First-principles data

## ordered Hf₀.₂₅Zr₀.₇₅P [P3m1], neutral Vac_Zr defect (site 3 of 3), supercell of 32 atoms
DFT-HSE06 results
electronic density of states near the Fermi level (within about 0.4 eV): 0.296 states/eV per atom

## Pd₃Au₄FeMn [Cm]
TASK results
electronic density of states near the Fermi level (within about 0.4 eV): 0.434 states/eV per atom
spin polarization near the Fermi level: -36.43 %
largest on-site spin moment: 4.360 μ_B

## Zn₉Pt₂Y₃ [C2/m], neutral Vac_Zn defect (9-fold site), supercell of 28 atoms
DFT-HSE06 results
electronic density of states near the Fermi level (within about 0.4 eV): 0.415 states/eV per atom

## MoPt2-type Pt₂W, Bi_W defect, sublattice concentration 1/9
DFT-HSE06 results
electronic density of states near the Fermi level (within about 0.4 eV): 0.402 states/eV per atom

## Ga₉ZnMg₂ [P4/mmm], Sn_Ga defect (site 3 of 4), sublattice concentration 1/18
DFT-HSE06 results
electronic density of states near the Fermi level (within about 0.4 eV): 0.296 states/eV per atom

## BiAg₄Sb [F-43m]
r2SCAN+SOC results
electronic density of states near the Fermi level (within about 0.4 eV): 0.378 states/eV per atom

## Lu4Se3S [Pm-3m]
BEEF-vdW results
electronic density of states near the Fermi level (within about 0.4 eV): 0.477 states/eV per atom

## Ta₄ZrC₅ [I4/mmm]
HSE12s results
electronic density of states near the Fermi level (within about 0.4 eV): 0.246 states/eV per atom

## orthorhombic CuSrO₂, S_O defect (3-fold site), sublattice concentration 1/16
DFT-r2SCAN results
electronic density of states near the Fermi level (within about 0.4 eV): 0.165 states/eV per atom

## fluorite-type Al₂Pt, W_Pt defect, sublattice concentration 1/8
r2SCAN+SOC results
electronic density of states near the Fermi level (within about 0.4 eV): 0.450 states/eV per atom

## Al₅Ag₂Sr [Immm]
AM05 results
electronic density of states near the Fermi level (within about 0.4 eV): 0.302 states/eV per atom

## Zn₆AuNi [P4/mmm], neutral Vac_Zn defect (next to 4 Ni and 8 Zn), supercell of 32 atoms
DFT-HSE06 results
electronic density of states near the Fermi level (within about 0.4 eV): 0.234 states/eV per atom